Computed values

- amorphous form of Ga2O3, O atom (bonded to 3 Ga; to 2 Ga without the defect; 2.72 Å from the defect) at an O vacancy with one H 3.0 Å away (charge -1; as H on metal; the missing O was bonded to 3 Ga; the metals nearest to the vacant site are Ga at 1.5 Å, Ga at 1.8 Å, Ga at 2.3 Å, Ga at 3.2 Å and Ga at 3.5 Å): HSE06 on r2SCAN geometries (remark: such values missed their lab check; a learned potential made the glass; metals trap two of the electrons) quadrupole coupling C_Q of ¹⁷O 4.74 MHz
- MoN (Pnma), S at a vacancy trap on the N sublattice, S coordination: 6 Mo + 6 N, incl. E_f of the N vacancy, μ_S from S2(g), μ_N from elemental N: r²SCAN (remark: not checked against measurements; the defect's cell may have distorted, which slightly raises its energy) solution energy (without zero-point energy) 1.23 eV, solution energy (with zero-point energy) 1.29 eV
- bare Ag(111), ordered monolayer of the phosphonic acid C11H25O4P (R-PO(OH)2 → RPO3H* + ½ H2, R = 11-hydroxyundecyl), 4.63 molecules per nm², 1 per cell: rev-vdW-DF2 (remark: this kind of calculation missed its lab check; such tilts were far too large) tilt of the tails from the surface normal 38 degrees
- W-doped InGaZnO4 (R3m, 6.25% of Ga sites, 7.7×10²⁰ cm⁻³), Ga and Zn each in their own layers, supercell of neutral dopants, lattice constants from undoped r2SCAN, 3m dopant site, SOC not included: r²SCAN (remark: not checked against measurements; another form is close in energy, and other methods may prefer it) Fermi level above the conduction band edge 0.980 eV
- layered hexagonal ZnO alloyed with Mn (4.17% of the cation sublattice), flat layers imposed, σ = 0, single SQS configuration, Zn46Mn2O48: r²SCAN (remark: not checked against measurements; a structure has almost no gap, so the k-mesh may be too coarse) energy relative to the wurtzite phase 114.8 meV per formula unit
- amorphous In-Ga-Zn oxide (In:Ga:Zn = 3:1:1), O atom (bonded to 3 In; 2.77 Å from the defect) at interstitial H (charge +1; as a hydroxyl; nearest metals In at 2.3 Å, In at 2.6 Å, In at 2.7 Å, In at 2.9 Å and In at 3.3 Å): LAK on r2SCAN geometries (remark: such values missed their lab check; a learned potential made the glass; includes a lasting rearrangement of the glass) quadrupole coupling C_Q of ¹⁷O 5.07 MHz
- gas-phase dissociation TeMe(OtBu)⁺ → Te(OtBu) + CH3⁺: ωB97M-V//ωB97X-D3(BJ) (remark: not checked against measurements) dissociation energy at 0 K 4.49 eV
- initially adsorbate-free Al(111) slab with Br added at an areal density of 3.6 nm⁻², recoil ejection of AlBr from the surface, AlBr with its shared ligands kicked outward normal to the surface, its Al bonded to 9 surface Al atoms and its Br atoms making 1 bonds to surface Al, Al 2.66 Å under the uppermost atom, 0.83 nm², 0 K, one run at 3.212 eV recoil: r2SCAN molecular dynamics kinetic energy of the AlBr along the normal (at 23.01 fs) 2.92 eV, kinetic energy of the AlBr along the normal (at 44.76 fs) 2.55 eV, kinetic energy of the AlBr along the normal (at 70.07 fs) 2.05 eV, kinetic energy of the AlBr along the normal (at 97.34 fs) 1.43 eV, kinetic energy of the AlBr along the normal (at 132.4 fs) 0.81 eV, kinetic energy of the AlBr along the normal (at 183.05 fs) 0.34 eV
- monoclinic HfO2 (P21/c), Sr on Hf's site next to a vacancy of O, charge 0, on the O site with 3 Hf at 2.04 to 2.14 Å, atom: O with 2 Hf at 1.95 to 2.05 Å and 1 Sr at 2.27 Å, 2.3 Å from the defect: PBEsol ΔSCF on r2SCAN geometries (remark: such values missed their lab check) core-level O 1s binding-energy shift (relative to the same site in the perfect crystal) -0.68 eV, core-level O 1s binding-energy shift (relative to the mean over O's sites in the perfect crystal) -0.91 eV
- the reaction MoO2F2* → MoO2F* + F* on Mo(110) precovered with 14.3 Zn per nm², 1.12 nm² cell: harmonic transition-state theory on rev-vdW-DF2 (remark: this method missed its lab check on clean surfaces' barriers; may be too fast, as any rise to the separated fragments isn't counted) log10 of the forward rate constant in s⁻¹ (200 °C) 7.7, log10 of the forward rate constant in s⁻¹ (300 °C) 8.8, log10 of the forward rate constant in s⁻¹ (400 °C) 9.5, log10 of the reaction probability per collision from the gas (300 °C) -0.1
- orthorhombic Hf0.5Zr0.5O2(100) slab supported on non-crystalline SiO2, Si atom (bonded to 3 O at 1.60 to 1.68 Å and 1 Si at 2.34 Å; 3.3 Å from the defect's centre; 1.2 Å into the amorphous SiO2 from the interface) at an O vacancy with added Cl (charge -1; 0.1 Å into the amorphous SiO2 from the interface) in a stack: HSE06 ΔSCF (remark: atoms' shifts narrowly missed their lab check; one small model of the interface; the alloy is an ordered stand-in; includes a wider rearrangement of the stack; atoms move off their sites; the frozen core made Si's shifts 12% too large in test molecules) core-level Si 2p binding-energy shift (relative to the mean line inside the amorphous SiO2 without the defect) -1.12 eV
- amorphous ternary oxide containing gallium and zinc in a mole ratio of 1 to 5, Zn atom (neighbours O at 1.94, 1.96 and 2.02 Å; H at 1.73 Å; nearest metal Zn at 2.89 Å; 1.73 Å from the defect) at an O vacancy holding two H (charge +2; as one H on metal and a hydroxyl; the missing O was bonded to 4 Zn; nearest metals Zn at 1.9 Å, Zn at 2.0 Å, Zn at 2.4 Å, Zn at 2.7 Å and Zn at 3.5 Å): LAK ΔSCF on r2SCAN geometries (remark: not checked against measurements; a learned potential made the glass; without the cell's charged background, about 0.2 eV higher per unit of positive charge) core-level Zn 2p binding-energy shift (relative to its element's mean in the defect-free film) 0.31 eV
- argutite (GeO2), Ar interstitial (Ar_i), at the chemical-potential limit giving the lowest formation energy, Δμ(Ar) = 0 eV (elemental reference): r2SCAN with HSE06 band edges (remark: a lower state may be missing; the guest may have taken a host atom's site; not checked against measurements) formation energy with Fermi level at valence band top (charge +2) 7.38 eV, formation energy with Fermi level in mid gap 11.14 eV
- zircon-type ZrSiO4, defect pair of a P-on-Si substitution and a vacancy on the Si sublattice (P_Si–V_Si), lowest formation energy configuration for each q: DD-r2SCAN (remark: not checked against measurements) lowest principal value of the elastic dipole (positive if it expands the crystal) (charge -3, Fermi level at the valence band top) 14.2 eV, middle principal value of the elastic dipole (positive if it expands the crystal) (charge -3, Fermi level at the valence band top) 14.5 eV, highest principal value of the elastic dipole (positive if it expands the crystal) (charge -3, Fermi level at the valence band top) 20.5 eV
- (0001) surface of β-Si3N4 bearing 6.0 NH2 and 6.0 NH per square nanometer, band of the symmetric Si-Cl stretch of Cl bonded to Si (mixed with the skeletal bend at Si bonded to C, two Cl and N; one mode per cell) at the reacting site after the step N-H* + Si(nPr)Cl3 → N-Si(nPr)Cl2* + HCl, lateral cell size 1.5 nm²: r2SCAN+rVV10 (remark: the product may have lower forms; less sure, as it couples to atoms that were held) share of the named motion in the band 54 %
- wurtzite GaN (P6_3mc), defect pair of a Mg-on-Ga substitution and a P-on-N substitution (Mg_Ga–P_N), lowest formation energy configuration for each q: HSE (remark: the pair may not be bound; not checked against measurements) lowest principal value of the elastic dipole (positive if it expands the crystal) (charge -1, Fermi level at the valence band top) 19.9 eV, middle principal value of the elastic dipole (positive if it expands the crystal) (charge -1, Fermi level at the valence band top) 21.2 eV, highest principal value of the elastic dipole (positive if it expands the crystal) (charge -1, Fermi level at the valence band top) 21.2 eV
- Ga_Si near the interface of the SiO2-capped polar faces of Al0.25Ga0.75N, a-SiO2, 1.8 Å from interface 1 on metal-polar Al0.25Ga0.75N(0001), site with 4 O neighbours: HSE (remark: one site in one model; involves a charge at which the stack's own anions bond to each other; this method missed its lab check) effective correlation energy U (charge 0) 0.25 eV
- Re (P6_3/mmc), vacancy-mediated migration of Fe, substitutional on the Re site, paired with V_Re: optB86b-vdW on r2SCAN geometries magnetic moment of Fe (at the transition state) 0.45 μB
- N on O's site in amorphous In-Ga oxide (In:Ga = 1:5), at an O site originally bonded to Ga at 1.84 Å, Ga at 1.91 Å, Ga at 1.95 Å, Fermi level at the conduction band minimum, against ½N2 and ½O2: HISS (remark: a learned potential made the glass; not checked against measurements, and a related check on crystals missed; a single hole may be bound too weakly; one site in one model) formation energy (charge 0) 4.59 eV
- HfZrO4 (Pc), defect pair of a N-on-O substitution and a Si-on-Hf substitution (N_O–Si_Hf), C1-symmetry defect of charge +3 at a 3-fold coordinated oxygen site, polar orthorhombic structure with alternating (001) layers of hafnium and zirconium: r²SCAN mean distance from N to 2 O neighbours (for the defect's N) 1.461 Å, mean distance from Si to 2 O neighbours (for the defect's Si) 1.705 Å, net spin moment 0 μB
- Ce-substituted Pca2₁ ZrO2, 12.5% of cation sites, (001) thin film, in-plane biaxial strain 0%, one Zr28Ce4O64 quasirandom supercell, homogeneous ferroelectric switching with the path passing through the tetragonal polymorph: r2SCAN+rVV10 volume per cation site (at the transition state) 34.88 Å³, calculated band gap (at the transition state) 2.49 eV
- Ru (P6_3/mmc), substitutional-interstitial Mn-H pair (Mn on the Ru site), 96-site supercell, pair separation 3.30 Å, 3 common host neighbors, H coordinated by 6 Ru: r²SCAN (remark: not checked against measurements; the functionals find different magnetic states; this functional magnetizes the host in some of these cells, perhaps spuriously) binding energy (positive if they attract) 0.034 eV
- chlorine-doped cubic SrTiO3 (space group Pm-3m), 2.08% O-site substitution, 1.0×10²¹ cm⁻³, neutral dopants in a periodic supercell, undoped r2SCAN lattice parameters, without SOC: TASK on r2SCAN geometries (remark: not checked against measurements; forms that distort the whole host were lower) Fermi level above the conduction band edge (undoped host with as many electrons in jellium) 0.140 eV
- threefold-coordinated Si with two O and one Si neighbours and an unpaired dangling bond, near the SiO2/Si(111) interface, 1.4 Å into the amorphous SiO2 from interface 1, total charge 0, reaction: Si• + HCl → Si-Cl + H: HISS (remark: one path at one site in one model; the released atom ends up bonded, not free; an end point may not be fully relaxed; more than one step, with one saddle converged; the path dips below its start; not checked against measurements) forward barrier 0.35 eV